Computed values

Task: estimate the r2SCAN-D4/SMD//B3LYP-D4 result for the aqueous cleavage of the Ti-N bond of Ti(NH2)3-NHTi(NH2)3 (a cluster model of a nitrogen-rich nitride of Ti) by F⁻ (3 further explicit waters, etchant at 1 mol/L, a path on which the metal first binds the new group) (remark: this method missed its lab check; the change with temperature is unreliable; rough, as its top isn't a saddle; the metal has fewer neighbors than in many solids, so may react far more easily than its film; the metal may hold too few waters; ωB97M-V's barriers on metals are below measured ones; forms with a further bridge, which can be much lower, were left out).
Answer: log10 of the reaction rate per bond in 1/s from the Eyring equation at 80 °C with 1 M etchant 8.1

Task: estimate the LC-ωPBE-D3(BJ)/SMD//B3LYP-D4 result for the Si–H bond-breaking reaction of the model silicon cluster SiH(SiH3)2-H with HF2⁻ in water (with 3 extra explicit water molecules and 1 M etchant, via an associative route) (remark: this method missed its lab check; the change with temperature is unreliable).
Answer: log10 of the reaction rate per bond in 1/s from the Eyring equation at 80 °C with 1 M etchant -0.8

Q: What does r2SCAN-D4/SMD//B3LYP-D4 give for the aqueous cleavage of the Si-N bond of Si(CH3)(NH2)2-NHSiH3 (a cluster model of SiCN) by HF (3 further explicit waters, etchant at 1 mol/L, associative path) (remark: this method missed its lab check; the change with temperature is unreliable; probably overstates the barrier, as another protonated group would leave first; ωB97M-V's Si-N barriers are far below those from measured etch rates)?
A: The log10 of the reaction rate per bond in 1/s from the Eyring equation at 80 °C with 1 M etchant is 2.9.

Q: What does PBE0-D3(BJ)/SMD//B3LYP-D4 give for HF2⁻-mediated cleavage of the Si-O bond of Si(OH)3-OH in water (no further explicit waters, etchant at 1 mol/L, associative path) (remark: this method missed its lab check; the change with temperature is unreliable; with so few waters the separated reactants lie too high, so the etchant seems too reactive)?
A: The log10 of the reaction rate per bond in 1/s from the Eyring equation at 80 °C with 1 M etchant is 6.1.

Q: What does r2SCAN-D4/SMD//B3LYP-D4 give for the aqueous cleavage of the Ge-Ge bond of GeH2(GeH3)-GeH3 (a cluster model of germanium) by water (helped by ethylenediamine) (explicit solvation by 3 extra waters, 1 molar etchant, direct channel, not via an adduct) (remark: this method missed its lab check; the change with temperature is unreliable; ωB97M-V's barriers for Ge and SiGe are far above those from measured etch rates)?
A: The log10 of the reaction rate per bond in 1/s from the Eyring equation at 80 °C with 1 M etchant is -6.2.

Q: What does PBE0-D3(BJ)/SMD//B3LYP-D4 give for the aqueous cleavage of the Si-Si bond of Si(OSiH3)(SiH3)(OH)-SiH3 (a cluster model of silicon with oxygen) by F⁻ (3 further explicit waters, etchant at 1 mol/L, associative path) (remark: this method missed its lab check; the change with temperature is unreliable)?
A: The log10 of the reaction rate per bond in 1/s from the Eyring equation at 80 °C with 1 M etchant is 3.4.

Q: What does ωB97M-V/C-PCM//B3LYP-D4 give for Si(CH3)2F–OSiH3 + H3PO4 (aqueous Si–O cleavage, low-k organosilicate cluster model) (with 3 extra explicit water molecules and 1 M etchant, via an associative route) (remark: this method missed its lab check; the change with temperature is unreliable)?
A: The log10 of the reaction rate per bond in 1/s from the Eyring equation at 80 °C with 1 M etchant is -3.1 and the log10 of the reaction rate per bond in 1/s from the Eyring equation at 160 °C with 1 M etchant is -2.2.

Task: estimate the PBE0-D3(BJ)/SMD//B3LYP-D4 result for the aqueous cleavage of the Sb-O bond of Sb(OH)2-OSb(OH)2 (a cluster model of the native oxide of a III-V compound of Sb) by H3PO4 (with 3 extra explicit water molecules and 1 M etchant, via an associative route) (remark: this method missed its lab check; the change with temperature is unreliable).
Answer: log10 of the reaction rate per bond in 1/s from the Eyring equation at 80 °C with 1 M etchant 9.3 and log10 of the reaction rate per bond in 1/s from the Eyring equation at 160 °C with 1 M etchant 7.7

Task: estimate the ωB97M-V/C-PCM//B3LYP-D4 result for Ge-Si bond breaking by F⁻(aq) in SiGe modeled as a Ge(SiH3)(OH)2-SiH3 cluster (with 4 extra explicit water molecules and 1 M etchant, via an associative route) (remark: this method missed its lab check; the change with temperature is unreliable; ωB97M-V's barriers for Ge and SiGe are far above those from measured etch rates).
Answer: log10 of the reaction rate per bond in 1/s from the Eyring equation at 80 °C with 1 M etchant -6.6

Task: estimate the r2SCAN-D4/SMD//B3LYP-D4 result for aqueous Si-C bond scission in SiF3-CH3 (low-k OSG cluster model) by 2 HF (3 more waters included explicitly, 1 mol dm⁻³ etchant with its components already associated, proceeds associatively) (remark: this method missed its lab check; the change with temperature is unreliable).
Answer: log10 k (Eyring, per bond, k in s⁻¹, 80 °C, 1 M preassociated etchant) -6.8

Task: estimate the ωB97M-V/C-PCM//B3LYP-D4 result for the aqueous cleavage of the Si-O bond of Si(OH)3-OB(OH)2 (a cluster model of borosilicate glass) by acid hydrolysis with H3O⁺ (3 further explicit waters, etchant at 1 mol/L, associative path) (remark: this method missed its lab check; the change with temperature is unreliable; probably too high, as the hydronium must stay beside the bond).
Answer: log10 of the reaction rate per bond in 1/s from the Eyring equation at 80 °C with 1 M etchant -1.2 and log10 of the reaction rate per bond in 1/s from the Eyring equation at 160 °C with 1 M etchant -0.6

Task: estimate the LC-ωPBE-D3(BJ)/SMD//B3LYP-D4 result for the aqueous oxidation of the Ge-Si bond of GeH2(SiH3)-SiH3 (a cluster model of SiGe) by H2O2 with HF (3 further explicit waters, etchant at 1 mol/L, its parts already together, one-step oxidation) (remark: this method missed its lab check; the change with temperature is unreliable; ωB97M-V's barriers for Ge and SiGe are far above those from measured etch rates).
Answer: log10 k (Eyring, per bond, k in s⁻¹, 80 °C, 1 M preassociated etchant) -8.4